r²SCAN predicts that V7Si (I4/mmm) has a magnetic moment per atom of 0.00 μB per atom.

r2SCAN+U+rVV10 gives RbFe₂AuBr₈ (P-1) a magnetic moment per atom of 0.00 μB per atom.

r²SCAN predicts that SrZn (Cmcm) has a magnetic moment per atom of 0.00 μB per atom.

r²SCAN gives BaF (Fddd) a magnetic moment per atom of 0.00 μB per atom.

r²SCAN predicts that La₂VN₃ (C2/c) has a magnetic moment per atom of 0.00 μB per atom.

r²SCAN gives ordered Ba₀.₅Sr₀.₅Zn (Pmc2₁) a magnetic moment per atom of 0.00 μB per atom.

r2SCAN+rVV10 predicts that La₄C₂S (C2/m) has a magnetic moment per atom of 0.00 μB per atom.

r²SCAN gives MnRuP (Pm) a magnetic moment per atom of 0.00 μB per atom.

r²SCAN gives Y4C2O (Imma) a magnetic moment per atom of 0.03 μB per atom.

r²SCAN predicts that Sc₂N (R-3m) has a magnetic moment per atom of 0.00 μB per atom.

r2SCAN+U+rVV10 predicts that PbFeBrCl₄ (P-1) has a magnetic moment per atom of 0.00 μB per atom.

r²SCAN predicts that BiP₄O₁₂ (C2/c) has a magnetic moment per atom of 0.00 μB per atom.

r²SCAN predicts that Ba3Sr (Cmcm) has a magnetic moment per atom of 0.01 μB per atom.

r²SCAN predicts that CsK2Np2O7 (P21/m) has a magnetic moment per atom of 0.00 μB per atom.

r2SCAN+rVV10 gives C₆ON₂S₄F (Cmc2₁) a magnetic moment per atom of 0.00 μB per atom.

r2SCAN+rVV10 gives Tl₂MgPaSe₄ (P2/m) a magnetic moment per atom of 0.00 μB per atom.